Zr3Ru2NbN6 (zirconium ruthenium niobium nitride) in P3m1 / DFT-PBEsol / E_form -1.1 eV per atom
LiRbNa2S2 (lithium rubidium sodium sulfide) in P4mm / PET-OMAD-S+D3(BJ) (machine-learned potential) / E_form -1.1 eV per atom
Ba4LiZn intermetallic in P4/mmm / DFT-r2SCAN / E_form -0.1 eV per atom
TaRhNi4 in F-43m / r2SCAN+rVV10 / E_form -0.3 eV per atom
AuPSeS in P1 / r2SCAN+D4 (remark: doubtful: it includes the strain energy of another functional's geometry) / E_form -0.1 eV per atom
LaAlGe (lanthanum aluminum germanide) in I41md / DFT (LDA) / E_form -0.7 eV per atom
ZnBaBO3F in P-6 / DFT-PBEsol / E_form -2.6 eV per atom
TiZrS3Se in Cm / optPBE-vdW / E_form -1.5 eV per atom
InGaAl3N5 in R3m / optB88-vdW (remark: doubtful: it includes the strain energy of another functional's geometry) / E_form -1.2 eV per atom
HfPdGe (hafnium palladium germanide) in Pnma / DFT (LDA) (remark: doubtful: it includes the strain energy of another functional's geometry) / E_form -0.9 eV per atom
In5AlSb6 (indium aluminum antimonide) in Pmm2 / DFT-r2SCAN / E_form -0.2 eV per atom
HgZn3S2Te2 in P3m1 / SG4 / E_form -0.3 eV per atom
HfSeH2 in I4mm / DFT-r2SCAN / E_form -0.8 eV per atom
Ag3NbSe4 (silver niobium selenide) in P-43m / PET-OMat-S (machine-learned potential) / E_form -0.4 eV per atom
Ga3In2BSb6 in Pmm2 / AM05 / E_form 0.1 eV per atom
Ru3AuAl4 intermetallic in Pmmm / DFT-PBEsol / E_form -0.7 eV per atom